Calculated properties

- MnGa$_{4}$ (No. 229): r²SCAN+DMFT at 600 K with a fixed double counting (remark: with mostly assumed scattering) paramagnetic-state electron thermal conductivity at 600 K from dynamical mean-field theory 19.0 W/m-K
- FeCoB$_{2}$ (No. 11), j: 0.2, double counting: fixed, bands: r2scan, kelvin: 600: r²SCAN+DMFT at 600 K with J = 0.2 eV and a fixed double counting (remark: with mostly assumed scattering) paramagnetic-state electron thermal conductivity at 600 K from dynamical mean-field theory 13.7 W/m-K